Calculated properties

With PBEsol ΔSCF on r²SCAN+rVV10 geometries, we obtain for a surface Hf atom (bonded to 6 O, and to Cl of the adsorbate; 3.0 Å below the adsorbate-free surface's top heavy atom) beside intact adsorbed AlMeCl2 on am-HfO2 with a surface OH concentration of 6.7 per nm² (adsorbed at an areal density of 0.84/nm²) (remark: its lab check passed, but had no case like this; one small patch, and a learned potential made the glass; partly dissociated, with a bond stretched by over 18%; less sure for a transition metal in a compound) an EB(Hf 4f7/2) − EB(substrate Hf 4f7/2) of 0.44 eV.